Simulation summary

Task: estimate the DFT-PBEsol result for VFeIrNi (Pmmm, No. 47) (remark: doubtful).
Answer: unit-cell parameter a 3.592 Å, b-axis lattice constant 3.646 Å, length of lattice vector c 3.650 Å, density ρ 12.43 g/cm3, average nearest-neighbor distance 2.559 Å and shortest V–neighbor distance in the first coordination shell 2.559 Å

Q: What does DFT (LDA) give for Zn₆SnS₃Se₄ (Cm, No. 8)?
A: The calculated VBM–CBM gap is 1.92 eV.

Q: What does DFT (LDA) give for Cs4SnO4 (C2/m) (remark: doubtful)?
A: The hole eff. mass (directional harmonic avg.) is 3.522 mₑ.

Task: estimate the BEEF-vdW result for ZrTi₇Au₂Ag₂ (I4mm, No. 107) (+1.5% biaxial strain in the (001) plane).
Answer: mean density of states in a window of roughly ±0.4 eV centred on EF 0.825 states/eV per atom

Task: estimate the hybrid DFT (HSE06) result for AuAg₅ (C2/m, No. 12) (at 16 GPa).
Answer: mean density of states in a window of roughly ±0.2 eV centred on EF 0.207 states/eV per atom

Task: estimate the OFR2 result for W2IrRh3Al2 (Cmmm) (remark: doubtful: it includes the strain energy of another functional's geometry).
Answer: energy per atom referenced to the I4mm atomic arrangement 0.047 meV atom⁻¹

Q: What does hybrid DFT (HSE06) give for BaSr3O3 (Ima2)?
A: The volume per atom is 27.7 Å³ per atom.

Q: What does DFT (r2SCAN) give for V₅WFe₄ (P4/mmm, No. 123) (remark: doubtful)?
A: The mean density of states in a window of roughly ±0.2 eV centred on EF is 0.704 states/eV per atom, the spin polarization near EF is 16.27 %, the largest on-site spin moment is 2.598 μ_B and the orbital moment m_orb of the most strongly magnetic element is 0.049 μ_B.

Task: estimate the r2SCAN0 result for AsSb₃S₃Te₃ (Pm, No. 6).
Answer: calculated VBM–CBM gap 1.05 eV

Q: What does mBEEF give for MgSc2Co (P4/mmm)?
A: The volume per atom is 20.0 Å³ per atom.

Task: estimate the DD-RSH-CAM result for Ga₂Al₄P₅As (P3m1, No. 156) (-4.5% biaxial strain in the (0001) plane).
Answer: calculated VBM–CBM gap 1.39 eV

Task: estimate the DFT (LDA) result for Rh₂Pd₃ (R3̄m, No. 166) (at 8 GPa).
Answer: mean density of states in a window of roughly ±0.2 eV centred on EF 1.672 states/eV per atom

Q: What does PET-OMAD-S (machine-learned potential) give for Ti3TaAl2C2 (P3m1) (+1.5% biaxial strain in the (10-10) plane)?
A: The volume per atom is 14.0 Å³ per atom.

Task: estimate the DFT (r2SCAN) result for MgHfNi₄ (F4̄3m, No. 216) (-1.2% biaxial strain in the (001) plane).
Answer: calculated VBM–CBM gap 0.00 eV

Task: estimate the G0W0+BSE result for fluorite-type SrCl2 (Fm-3m).
Answer: binding energy of the lowest zero-momentum exciton 0.807 eV and n at 589 nm including e–h interaction 1.800
Experiment gives it a refractive index of 1.65 (at 589 nm).

Q: What does DFT (r2SCAN) give for LaGaN₂ (P3₁21, No. 152) (-3.6% uniaxial strain along [0001], other dimensions held)?
A: The effective mass of electrons is 1.16 mₑ.